Calculated properties

hexagonal In3 Rh1 Sc3 Sn2(10-10) (P-62m), 19.0 Å film
functional: DFT-HSE06
near-Fermi-level density of states (DOS, window half-width ≈ 0.2 eV): 0.282 states/eV per atom

trigonal Ca1 Te3 Y2 (P-3m1)
functional: DFT-r2SCAN
near-Fermi-level density of states (DOS, window half-width ≈ 0.2 eV): 0.359 states/eV per atom

orthorhombic C2 Hf3 N3 Ti2 (Imm2)
functional: HSE12
near-Fermi-level density of states (DOS, window half-width ≈ 0.2 eV): 0.225 states/eV per atom

C4 Ta2 Ti1 W1, (100)-cut slab, about 9 Å thick, with V for the outermost Ti
functional: DFT-PBEsol
near-Fermi-level density of states (DOS, window half-width ≈ 0.2 eV): 0.451 states/eV per atom

tetragonal Au2 Rh1 Zn3(110) (P4/mmm), 6.4 Å film
functional: GAM
remark: doubtful
near-Fermi-level density of states (DOS, window half-width ≈ 0.2 eV): 0.312 states/eV per atom

Ba6O5F (C2/m), (010) surface, 17.4 Å film
functional: vdW-DF3-opt2
near-Fermi-level density of states (DOS, window half-width ≈ 0.2 eV): 0.283 states/eV per atom

Ni2Sn (P63/mmc)
functional: SOGGA
near-Fermi-level density of states (DOS, window half-width ≈ 0.2 eV): 0.629 states/eV per atom

tetragonal Pt3 Rh1 Ru4 (P4mm)
functional: HISS
near-Fermi-level density of states (DOS, window half-width ≈ 0.2 eV): 0.694 states/eV per atom

tetragonal Ga2 Pd7 Sc1(100) (I4/mmm), 4.0 Å film
functional: DFT-PBEsol
remark: doubtful
near-Fermi-level density of states (DOS, window half-width ≈ 0.2 eV): 0.469 states/eV per atom

tetragonal Ag1 Ti2(101) (I4/mmm), 14.1 Å film
functional: DFT-HSE06
near-Fermi-level density of states (DOS, window half-width ≈ 0.2 eV): 0.529 states/eV per atom

Al2 Ge1 Mn1, (001)-cut slab, about 8 Å thick (on the ordered crystal's own axes), with Tl for the outermost Al
functional: DFT (LDA)
near-Fermi-level density of states (DOS, window half-width ≈ 0.2 eV): 0.810 states/eV per atom
degree of spin polarisation around E_F: -64.02 %
maximum local spin moment: 2.100 μ_B

rhombohedral tin sesquiselenide(0001) (R-3c), 9.7 Å film
functional: TM
remark: doubtful: the cell isn't fully relaxed
near-Fermi-level density of states (DOS, window half-width ≈ 0.2 eV): 0.586 states/eV per atom

orthorhombic Al5 Co2 Ni2 Ru1(010) (Amm2), 4.0 Å film
functional: DFT-PBEsol
near-Fermi-level density of states (DOS, window half-width ≈ 0.2 eV): 0.909 states/eV per atom
degree of spin polarisation around E_F: -26.00 %
maximum local spin moment: 1.275 μ_B

rhombohedral Al1 Co1 Cu6 (R-3m)
functional: DFT-r2SCAN
near-Fermi-level density of states (DOS, window half-width ≈ 0.2 eV): 0.336 states/eV per atom
degree of spin polarisation around E_F: -10.34 %
maximum local spin moment: 1.926 μ_B

monoclinic Co1 Ga1 Zr2(010) (P2_1/m), 3.7 Å film
functional: DFT-HSE06
near-Fermi-level density of states (DOS, window half-width ≈ 0.2 eV): 0.439 states/eV per atom

monoclinic Ba1 In1 Pd1(010) (C2/m), 9.5 Å film
functional: MS1
near-Fermi-level density of states (DOS, window half-width ≈ 0.2 eV): 0.674 states/eV per atom